{"compound": "PdCo3GeSi3", "space_group": "R3", "method": "WC", "N(E) within ~0.2 eV of E_F [states/eV per atom]": 0.440}